{"formula": "RhAl", "sg": "Pm-3m", "case": "Ta on Rh's site at the antiphase boundary on (110), with a shift of 1/2[1-11], after sliding sideways from the ideal structure", "xc": "RPBE on r2SCAN geometries", "remark": "not checked against measurements; the guest's magnetic state differs between sites", "segregation energy at the site closest to the fault plane (negative = bound) [eV]": -0.925}
{"formula": "Si–W pair (neutral atoms, isolated)", "case": "lowest electronic state found, unrestricted calculation", "xc": "scalar-relativistic CCSD(T)", "remark": "unlike r2SCAN's", "net number of unpaired electrons at 1 Å": 0.00, "net number of unpaired electrons at 2 Å": 0.00}
{"formula": "gas-phase ion-pair formation e⁻ + MeCp → C6H6⁺ (SMILES CC1=CC=C[C]1) + H⁻ + e⁻", "case": "parent molecule: methylcyclopentadienyl radical", "xc": "B2GP-PLYP-D3(BJ)//ωB97X-D3(BJ)", "remark": "not checked against measurements; a ground state's spin is unsure", "thermochemical threshold at 0 K [eV]": 12.32}
{"formula": "clean Ag(111) surface after uptake of 4.6 Cl atoms/nm²", "case": "in-plane supercell area: 0.86 nm2", "xc": "r2SCAN+rVV10", "no. of broken back bonds (whole cell)": 0.0}